DFT results

We ran HSE06+D3(BJ) on C20H8Cl4N2 (P21/c) and found that its calculated smallest direct gap is 0.997 eV.